- tetragonal neptunium hexaboride (space group P4/mmm, #123): HSE06 hybrid DFT (remark: doubtful) maximum spin magnetic moment on a single atom 3.827 μ_B